Computed values

formula & space group & system & functional & result \\
\hline
elemental tantalum & Im-3m & carbon interstitial at a screw dislocation with Burgers vector b = 1/2⟨111⟩, b = 1/2⟨111⟩, line direction ⟨111⟩, defect spacing of 8.5 Å along the line & DFT (PBEsol) & nearest-neighbor distance of C at the dislocation core 2.08 angstrom; q_Löwdin(C) at the dislocation core -0.66 e; lowest-energy site to core center distance 3.7 angstrom; excess Voronoi volume of the lowest-energy site, evaluated in the undecorated dislocation core 1.2 % \\
gallium monoarsenide & F-43m & C_As at the Ga core of the perfect 60° dislocation, Burgers vector 1/2⟨110⟩, line along ⟨110⟩, glide plane (111), core structure: glide set, with a 5/7 ring and a single period, one defect per 16.0 Å of line & r2SCAN meta-GGA & shortest interatomic distance from C in the bulk crystal (charge state -1) 2.04 angstrom; Löwdin partial charge of C in the bulk for the -1 charge state -0.75 e \\